Simulation summary

A Zn atom (bonded to 3 O at 1.84 to 2.07 Å and 1 N at 1.92 Å; bonded to the added N; 1.9 Å into the amorphous In3GaZn2O8 from the interface) at N on O's site with added H (charge +3; spin moment 1 μB; 1.8 Å into the amorphous In3GaZn2O8 from the interface) in a stack of a-HfO₂/a-In₃GaZn₂O₈ stack was studied in HSE06 ΔSCF (remark: atoms' shifts narrowly missed their lab check; one small model of the interface; the mean of any spin-split line; includes a wider rearrangement of the stack; atoms move off their sites; a lower structure may be missing), where its Zn 2p core-level shift (CLS) referenced to the same atom in the defect-free cell equals 0.48 eV.

Within r2SCAN ΔSCF on r2SCAN+rVV10 geometries, a surface Ru atom (bonded to 2 H, O and 9 Ru; 1.1 Å below the adsorbate-free surface's top heavy atom) beside reacted SiH3(NMe2) (split into C2H7NSi (on Ru) and 2 × H (on Ru)) on Ru(0001)-p(2×2)-O (θ = 1/4, hcp sites) (coverage = 0.99/nm2) (remark: its lab check passed, but had no case like this; other products may be lower) is found to have a Ru 3d5/2 binding energy (referenced to the Fermi level, calibrated to one measured line) of 279.98 eV, a Ru 3d5/2 BE shift from the substrate signal of -0.01 eV, a Ru 3d5/2 XPS shift due to initial-state effects, measured from the substrate's own peak of 0.10 eV and a final-state component of the Ru 3d5/2 CLS (referenced to the substrate line) of -0.11 eV.